Calculations on SnVO4 (Cmmm) with HSE (remark: with a line 83% as strong at 210 cm⁻¹) yield a HSE06-calculated position of the strongest infrared absorption line of 331 cm^-1.